DFT results

Al4As3Sb (Cm)
functional: DFT (LDA)
bulk modulus: 69 GPa

CuSbBr2I2 (P2/m), at 1.5 GPa
functional: r2SCAN+D3(BJ)
remark: doubtful
mean electron mass: 0.54 electron masses

trigonal Bi$_{6}$SeTe$_{5}$ (P3m1), uniaxial strain ∥ [1$\bar{1}$00]: +2%
functional: DFT (LDA)
volume: 32.5 Å³ per atom

Ni2Al (P-3m1), +1.5% uniaxial strain along [11-20]
functional: DFT-r2SCAN
volume: 11.2 Å³ per atom

orthorhombic FNa$_{2}$Se$_{2}$Y (Cmmm)
functional: DFT-r2SCAN
volume: 24.0 Å³ per atom

pyrophanite (MnTiO3) (R-3)
functional: DFT-r2SCAN
net moment: 0.00 μB per atom

Ti2CSi (Pmc21)
functional: r2SCAN+SOC
remark: doubtful
density of states within about 0.2 eV of the Fermi level: 0.226 states/eV per atom

V3B4 (Immm), +1.6% biaxial strain in the (001) plane
functional: MACE-MPA-0 (machine-learned potential)
energy relative to the unstrained cell: 9.840 meV/atom
mean in-plane stress, positive in tension: 11.00 GPa

cubic Co$_{7}$Ge$_{6}$Sc$_{4}$ (Im$\bar{3}$m)
functional: DFT-r2SCAN
volume: 13.9 Å³ per atom

tetragonal InTe (I4/mcm), -2.25% uniaxial strain along [110]
functional: vdW-DF-C09
lowest optical phonon at the zone centre (negative if imaginary): 17.27 cm⁻¹

rhombohedral Ge$_{3}$O$_{8}$Si (R$\bar{3}$), +2.4% equibiaxial strain in (0001), other strain components zero
functional: rigid-ion Morse (force field)
energy relative to the unstrained cell: 20.28 meV/atom
mean in-plane stress, positive in tension: 14.60 GPa

Ba2BiTaO6 (P4/mmm)
functional: SevenNet-0 (machine-learned potential)
volume: 16.3 Å³ per atom

rhombohedral LaSr (R$\bar{3}$m)
functional: DFT-PBEsol
density: 4.582 g/cm³
mean distance to the nearest neighbour: 3.818 Å
lattice constant a: 3.818 Å
lattice constant c: 19.52 Å
shortest distance from La to another atom: 3.818 Å

trigonal HfN$_{3}$Zr$_{2}$ (P$\bar{3}$m1), uniaxial strain ∥ [11$\bar{2}$0]: +0.5%
functional: DFT-PBE
density of states within about 0.4 eV of the Fermi level: 0.268 states/eV per atom
energy relative to the unstrained cell: 0.380 meV/atom
uniaxial stress, positive in tension: 2.122 GPa

InSe (Pnnm)
functional: DFT-PBEsol
lowest optical phonon at the zone centre (negative if imaginary): 35.76 cm⁻¹

monoclinic Ge$_{8}$SSe$_{7}$ (Cm), +2.4% equibiaxial strain in (001), other strain components zero
functional: rev-vdW-DF2
energy relative to the unstrained cell: 7.493 meV/atom
mean in-plane stress, positive in tension: 2.057 GPa